{"formula": "Ru(CH3)(ads) → Ru(ads) + CH3(ads) on Ru(0001)", "xc": "optB88-vdW//rev-vdW-DF2", "remark": "this method puts whole depositions too far uphill", "reaction energy at infinite separation of the adsorbed species [eV]": 0.01}
{"formula": "the reaction cyclo[CH2CH2CH2CHCHCH]* → chd* + H* on Mo(321)", "case": "chd: 1,3-cyclohexadiene", "xc": "RPBE//rev-vdW-DF2", "remark": "not checked against measurements", "reaction energy at infinite separation of the adsorbed species [eV]": -0.47}
{"formula": "W(C2H5)Cl4* dissociation into WCl4* and C2H5* on W(110)", "xc": "r2SCAN+rVV10//rev-vdW-DF2", "remark": "this method puts whole depositions too far uphill", "reaction energy at infinite separation of the adsorbed species [eV]": -0.83}
{"formula": "OH-terminated amorphous SiO2 (4.1 OH nm⁻²)", "case": "reaction Mo(CO)6 → Mo(CO)5* + CO at a full inhibitor layer of HCOOH (bound by HCOOH + OH* → CHO2* + H2O; 4.1 per nm²), surface cell area 1.45 nm²", "xc": "rev-vdW-DF2//r2SCAN+rVV10", "remark": "not checked against measurements; one patch of a glass that a learned potential made; the slab has a lower form", "reaction energy from the separated reactants to the adsorbed products [eV]": 0.81}
{"formula": "ligand dissociation RhO(acac)* → acac* + RhO* on the (211) facet of Rh", "case": "acac: acetylacetonate", "xc": "optB88-vdW//rev-vdW-DF2", "remark": "this method puts whole depositions too far uphill", "reaction energy at infinite separation of the adsorbed species [eV]": -0.16}